Computed values

| Crystal | System | Functional | Remark | Result |
|---|---|---|---|---|
| amorphous mixed oxide of indium, gallium and zinc in the atomic proportions 2:1:2 | nearest metal to an H on metal at an O vacancy holding one H (charge +1) | r2SCAN ΔSCF | not checked against measurements; a learned potential made the glass; some sites include a lasting rearrangement of the glass | 1σ scatter in ΔE$_{B}$(Ga 2p) over 9 sites where the atom is Ga 0.12 eV; 1σ scatter in ΔE$_{B}$(In 3d) over 4 sites where the atom is In 0.19 eV; 1σ scatter in ΔE$_{B}$(Zn 2p) over 8 sites where the atom is Zn 0.25 eV |
| amorphous mixed oxide of indium, gallium and zinc in the atomic proportions 2:1:1 | metal with a share of the trapped electrons at an O vacancy holding one H (charge -1; with two electrons trapped on metals) | LAK ΔSCF on r2SCAN geometries | not checked against measurements; a learned potential made the glass; most sites may ionize in a larger cell; some sites aren't minima in HSE06; some sites include a lasting rearrangement of the glass; most sites are probably less stable than at charge +1 | 1σ scatter in ΔE$_{B}$(Ga 2p) over 21 sites where the atom is Ga 0.26 eV; 1σ scatter in ΔE$_{B}$(In 3d) over 33 sites where the atom is In 0.21 eV; 1σ scatter in ΔE$_{B}$(Zn 2p) over 5 sites where the atom is Zn 0.26 eV |
| amorphous mixed oxide of indium, gallium and zinc in the atomic proportions 3:1:1 | nearest metal to an H on metal at an O vacancy holding one H (charge +1) | LAK ΔSCF on r2SCAN geometries | not checked against measurements; a learned potential made the glass; some sites include a lasting rearrangement of the glass | 1σ scatter in ΔE$_{B}$(Ga 2p) over 8 sites where the atom is Ga 0.33 eV; 1σ scatter in ΔE$_{B}$(In 3d) over 10 sites where the atom is In 0.20 eV |
| amorphous ternary oxide containing indium and gallium in a mole ratio of 1 to 5 | nearest metal to an H on metal at an O vacancy holding one H (charge +1) | HSE06 ΔSCF on r2SCAN geometries | not checked against measurements; a learned potential made the glass; some sites aren't minima in HSE06; some sites include a lasting rearrangement of the glass | 1σ scatter in ΔE$_{B}$(Ga 2p) over 24 sites where the atom is Ga 0.36 eV |
| amorphous mixed oxide of indium, gallium and zinc in the atomic proportions 1:3:6 | metal with a share of the trapped electrons at an O vacancy holding one H (charge -1; with two electrons trapped on metals) | r2SCAN ΔSCF | not checked against measurements; a learned potential made the glass; some sites may ionize in a larger cell; some sites aren't minima in HSE06; some sites include a lasting rearrangement of the glass; most sites are probably less stable than at charge +1 | 1σ scatter in ΔE$_{B}$(Ga 2p) over 23 sites where the atom is Ga 0.23 eV |
| amorphous In-Ga-Zn oxide (In:Ga:Zn = 3:1:2) | metal with a share of the trapped electrons at an O vacancy holding one H (charge -1; with two electrons trapped on metals) | HSE06 ΔSCF on r2SCAN geometries | not checked against measurements; a learned potential made the glass; most sites may ionize in a larger cell; some sites aren't minima in HSE06; most sites are probably less stable than at charge +1 | 1σ scatter in ΔE$_{B}$(Ga 2p) over 6 sites where the atom is Ga 0.20 eV |
| amorphous mixed oxide of indium, gallium and zinc in the atomic proportions 1:2:1 | nearest metal to an H on metal at an O vacancy holding two H (charge +2) | r2SCAN ΔSCF | not checked against measurements; a learned potential made the glass; some sites include a lasting rearrangement of the glass | 1σ scatter in ΔE$_{B}$(Ga 2p) over 4 sites where the atom is Ga 0.17 eV |
| amorphous mixed oxide of indium, gallium and zinc in the atomic proportions 1:1:2 | metal atom (of those within 4 Å) whose 1s level changes most at interstitial H (charge +1) | r2SCAN ΔSCF | not checked against measurements; a learned potential made the glass; some sites include a lasting rearrangement of the glass | 1σ scatter in ΔE$_{B}$(Ga 2p) over 11 sites where the atom is Ga 0.20 eV; 1σ scatter in ΔE$_{B}$(In 3d) over 6 sites where the atom is In 0.25 eV; 1σ scatter in ΔE$_{B}$(Zn 2p) over 17 sites where the atom is Zn 0.28 eV |
| amorphous mixed oxide of indium, gallium and zinc in the atomic proportions 1:1:4 | metal with a share of the trapped electrons at an O vacancy holding one H (charge -1; with two electrons trapped on metals) | HSE06 ΔSCF on r2SCAN geometries | not checked against measurements; a learned potential made the glass; some sites may ionize in a larger cell; some sites include a lasting rearrangement of the glass; most sites are probably less stable than at charge +1 | 1σ scatter in ΔE$_{B}$(Ga 2p) over 7 sites where the atom is Ga 0.51 eV |